{"compound": "SiH2I2* → SiHI2* + H* on Br-precovered, Si-terminated tetragonal WSi2(112) (6.4 Br/nm²)", "system": "simulation cell of 1.24 nm² in the surface plane", "method": "harmonic transition-state theory on RPBE//rev-vdW-DF2", "remark": "the surface itself rearranges; the layer has a lower arrangement that the search missed; the layer rearranges into a higher form than its reference, and a lower one may exist; the reactant is unbound in this method, so this means little", "log10 of the forward rate constant in s⁻¹ (200 °C)": -16.7, "log10 of the forward rate constant in s⁻¹ (300 °C)": -11.6, "log10 of the forward rate constant in s⁻¹ (400 °C)": -8.0}